- InSnZr in Cmcm: DFT (r2SCAN) volume 22.7 Å³/atom
- CuGaMnS3 in Cm, (010) slab: DFT (r2SCAN) surface energy 0.53 J/m2
- tetragonal MoNiO6Sr2: r2SCAN+U bulk modulus 152 GPa
- AlTaZn2 in P4/mmm: the RPA on formation and cohesion (on r2SCAN's orbitals) cohesive energy by the RPA 3.56 eV per atom, formation energy by the RPA -0.19 eV per atom
- C6H6O8N4 in P-1: r2SCAN+rVV10 shear modulus 11 GPa, Young's modulus 27 GPa
- CdO3Zn2 in Imm2: r2SCAN+rVV10 net magnetic moment 0.00 μB/atom
- orthorhombic Sb2Se3 in Pnma: AMSET (on r2SCAN's bands) mobility of electrons in the cell 46.9 cm²/(V s), mobility of holes in the cell 12.0 cm²/(V s)
- tetragonal Na3PS4 in P-421c, (101) surface: DFT (r2SCAN) ionization energy 4.52 eV
- N6OP4 in Pnnm: hybrid DFT (HSE06) formation energy -0.61 eV/atom
- orthorhombic BMn2 in Fddd, (112) slab: DFT (r2SCAN) work function 4.18 eV
- Fe2GaTi in Fm-3m: OFR2 largest atomic moment 0.62 μB, magnetisation 0.21 T, size of the spin polarisation at Fermi level 85 %, lead of parallel spins over the best other order 26 meV per magnetic atom
- BaI3K in R3c: hybrid DFT (HSE06) theoretical least direct gap 5.14 eV, theoretical band gap with spin-orbit coupling 4.82 eV